Simulation summary

TiW₂HfO₈ (space group #71), (0 0 1) slab, 6.9 Å thick layer
functional: BEEF-vdW
density of states within about 0.2 eV of the Fermi level: 0.369 states/eV per atom